| Formula | Symmetry | Case | Theory | Remark | Result |
|---|---|---|---|---|---|
| tetragonal InAgSiSe₄ | #82 | - | MS2 | - | calculated E_g 1.6 eV |
| hexagonal BiPd₂Te | #187 | uniaxial strain ε = -1.2% along [1-100] | HSE06 | - | average volume per atom 22 A^3/atom |
| YbAsO4 | I41/amd | +3% uniaxial strain along [001] | GGA-PBEsol | - | CBM effective mass 0.41 m0 |
| tetragonal GaPt₄Sc₅ | #123 | - | AM05 | doubtful | D(E) averaged from about 0.2 eV below to about 0.2 eV above E_F 0.600 states/eV per atom |